compound & space group & system & theory & remark & result \\
\hline
a-SiO$_{2}$ with a surface OH coverage of 4.1 per nm² & - & reaction O-H* + WF6 → O-WF5* + HF at a full inhibitor layer of acetic acid (bound by AcOH + OH* → C2H3O2* + H2O; 3.4 per nm²), 1.45 nm² slab cell, gas phase at 10 Pa & transition-state theory on ωB97M-V//r²SCAN+rVV10 & not checked against measurements; one patch of a glass that a learned potential made; the slab has a lower form; with estimated vibrations & log k (base 10, k in s⁻¹) for the surface reaction from the adsorbed state at 400 °C -3.4 \\
splitting of Ru(CO)$_{4}$* into Ru(CO)$_{3}$* and CO* on the (0001) face of ruthenium with preadsorbed hydrogen at 3.9 × 10¹⁴ cm⁻² & - & surface cell area 1.02 nm² & optB88-vdW//rev-vdW-DF2 & the same calculation in rev-vdW-DF2 missed its lab check on clean surfaces' barriers; a ligand is bound by another atom than usual; an adsorbed state may be short-lived; the search may have missed a lower arrangement of the layer; an earlier saddle may be higher & forward activation barrier from the adsorbed reactant 0.16 eV \\
tetragonal (P42/nmc) ZrO2 with Al on 6.25% of the cation sites, Ga on 6.25% of the cation sites and compensating vacancies on 3.12% of the O sites & - & stress-free, one quasi-random Zr28Al2Ga2O62 cell & GGA-PBEsol & the same calculation in r2SCAN+rVV10 missed its lab check; the polar phase is strongly distorted; the tetragonal cell is distorted, and is tetragonal only on average & energy difference from the polar Pca2_1 phase, E − E(Pca2_1) -23.9 meV per formula unit \\
the reactant complex of the gas-phase protolysis Al(CH3)2Cl + (CH3)2NNH2 → Al(CH3N(CH3)NH)(CH3)2 + HCl & - & singlet & r²SCAN-D4//ωB97X-D3(BJ) & not checked against measurements & enthalpy relative to the separated reactants at 298 K -131.8 kJ/mol \\
Al(CH$_{2}$CHCH$_{2}$)(CH$_{3}$)$_{2}$(ads) → Al(CH$_{2}$CHCH$_{2}$)(CH$_{3}$)(ads) + CH$_{3}$(ads) on mixed-terminated (Al/Ir) IrAl(110) & - & - & harmonic transition-state theory on rev-vdW-DF2 & this method missed its lab check on barriers; close to its periodic image, so may depend on the cell's size & log10 of the forward rate coefficient in s⁻¹ at 200 °C 10.0; log10 of the forward rate coefficient in s⁻¹ at 300 °C 10.6; log10 of the forward rate coefficient in s⁻¹ at 400 °C 11.0; log10(k$_{rev}$/s⁻¹) at 300 °C, per site at unit coverages 7.7; log10 of the reactive sticking probability at 300 °C 0.0 \\
decomposition of surface-bound CH$_{3}$NCH$_{2}$ to surface-bound CH$_{3}$NCH and hydrogen adatom on Ir(111) & - & - & r²SCAN+rVV10//rev-vdW-DF2 & not checked against measurements & ΔE$_{r}$ (each adsorbed species calculated separately) -0.31 eV \\
fcc Rh(111) / one sheet of graphene / fcc Rh(111) junction & - & listed from the bottom up, matched at 13:16:13 surface cells, strained by up to 0.8%, each crystal's close-packed rows turned from the last one's by 14° then 14°, the two leads aligned, taking the sheet's zigzag rows & r²SCAN+rVV10 & an idealized interface; a layer is distorted or partly rebuilt & interlayer spacing (between the graphene and the upper Rh) 2.45 Å; shortest C-Rh distance (between the graphene and the upper Rh) 2.08 Å \\
gas-phase dissociative electron attachment e⁻ + CH2OMe → OCH3 + CH2⁻ & - & parent molecule: methoxymethyl radical & ωB97M-V//ωB97X-D3(BJ) & not checked against measurements & thermodynamic threshold (T = 0 K) 3.50 eV \\
Hf dopant on the Al sublattice at the (21-30)-plane 180° domain wall in wurtzite AlN & - & IDB* with kinks every 2½ cells, wall stepping by motion of these kinks, +4% biaxial strain perpendicular to the polar axis, charge state +1, one defect per 83 Å² of wall area & HSE06 on r²SCAN+rVV10 geometries & not checked against measurements; uncorrected for its images' field, which can attract the wall & defect–domain-wall binding energy (positive = attractive) 0.142 eV; abs(E$_{domain}$ 1 − E$_{domain}$ 2) of the defect 0.000 eV \\
amorphous InGaZnO$_{4}$ cooled from the melt at 270 K/ps & - & Ga atom (bonded to 4 O; 3.79 Å from the defect) at an O vacancy (charge 0; the missing O was bonded to 2 Ga and 1 Zn; nearest metals Zn at 1.6 Å, Ga at 1.8 Å, Ga at 1.8 Å, Zn at 3.2 Å and In at 3.4 Å) & r2SCAN meta-GGA & not checked against measurements; a learned potential made the glass; with the core hole its sign may differ & Ga 1s binding energy shift without final-state effects, relative to the Ga average in the defect-free film 0.04 eV; initial-state Ga 1s core-level shift (CLS) from the same atom's binding energy in the pristine structure 0.07 eV \\
Li–Ba pair (neutral atoms, isolated) & - & zero of energy at infinitely separated atoms, lowest electronic state obtained & scalar-relativistic Hartree-Fock & not checked against measurements & interaction potential at an internuclear distance of 2.4 Å 1.307 eV; interaction potential at an internuclear distance of 2.6 Å 0.830 eV; interaction potential at an internuclear distance of 2.8 Å 0.501 eV; interaction potential at an internuclear distance of 3 Å 0.295 eV \\
Ni(111)-mediated cleavage BH$_{2}$OCH(CH$_{2}$N(CH$_{3}$)$_{2}$)(CH$_{3}$)_ads → dmap_ads + BH$_{2}$_ads & - & dmap: 1-dimethylamino-2-propoxide & rev-vdW-DF2 & this method missed its lab check & forward activation barrier from the adsorbed reactant 1.08 eV; E$_{TS}$ relative to the gas-phase reactant -0.65 eV \\
bare TiN(100) & - & MoCl5 adsorbed on a full inhibitor layer of butylphosphonic acid (bound by BuPO3H2 → PC4H10O3* + ½ H2; 5.6 per nm²), less one molecule per cell,, 1.78 nm² cell, gas at 10 Pa & transition-state theory on rev-vdW-DF2//r²SCAN+rVV10 & not checked against measurements; each molecule is taken to wait as the bound ion; the adsorbed precursor is ionized, so this holds only at about one per cell; with estimated vibrations & log10 θ$_{mol}$,eq (fractional, non-reactive) at 400 °C -4.4 \\
amorphous In-Ga-Zn oxide (In:Ga:Zn = 1:1:2) & - & O atom (bonded to 1 In, 1 Ga and 2 Zn; 3.41 Å from the defect) at interstitial H (charge -1; as a hydroxyl; nearest metals Zn at 2.5 Å, Zn at 2.5 Å, Zn at 2.6 Å, Ga at 2.7 Å and In at 2.8 Å) & r2SCAN meta-GGA & such values missed their lab check; a learned potential made the glass; metals trap two of the electrons, and in HSE06 such forms are almost never as stable as charge +1; includes a lasting rearrangement of the glass & ¹⁷O C_Q 3.81 MHz; quadrupole asymmetry parameter η 0.56 \\
single Cu adatom on W(110) with Pt in a quarter of its top layer & - & - & transition-state theory on PBEsol with r²SCAN+rVV10's prefactor & not checked against measurements; the added element's arrangement is assumed; the prefactor is assumed, and may be tenfold off & rate per path of the adatom exchange mechanism with a surface-layer atom at 25 °C 7.0 s⁻¹; rate per path of the adatom exchange mechanism with a surface-layer atom at 100 °C 1400 s⁻¹; rate per path of the adatom exchange mechanism with a surface-layer atom at 250 °C 550000 s⁻¹; rate per path of the adatom exchange mechanism with a surface-layer atom at 400 °C 1.5e+07 s⁻¹ \\
monoclinic HfO$_{2}$ & P2$_{1}$/c, no. 14 & Be atom occupying a Hf lattice site (Be$_{\mathrm{Hf}}$), spin-polarized, total moment 0 μB at charge state 0 and 1 μB at charge state -1, not the lowest-energy structure but a metastable one at charge state -1 & r2SCAN meta-GGA & it has rearranged away from the named sites; the same atoms are lower as another defect; one charge is never the lowest (negative U); this method missed its lab check & transition level ε(-/0) measured from the VBM 0.95 eV; transition level ε(-/0) measured down from the CBM 3.64 eV \\